Compound  Space group  Theory  Remark  Alloy formation enthalpy from the Pm3̄m parent compounds NaTaO₃ and NaTaS₃ [meV per atom]
NaTaS2O  P4/mmm  r2SCAN  doubtful: it includes the strain energy of another functional's geometry  -41.24